Simulation summary

According to HSE06 hybrid DFT, zirconium-site scandium (6-fold site) in FeZr10Sb5 in C2 (substitution level 1/20) (remark: doubtful: the cells may be in different spin or electronic states, so their differences needn't come from the stated change) has a spin polarization near EF of -7.91 % and a net spin magnetisation per cell of 5.304 μ_B.
According to r2SCAN meta-GGA, the (11-20) surface of AcGaF6 in R-3m (7.1 Å film) has a theoretical electronic band gap of 7.14 eV.